DFT results

At the PBE+D3(BJ) level, TaMoS4 (space group P-6m2) (remark: without LO-TO splitting) shows a highest zone-center phonon of 447 cm-1. At the optB88-vdW level, trigonal ReSSe (space group P3̄m1) (remark: without LO-TO splitting) shows a highest zone-center phonon of 371 cm-1.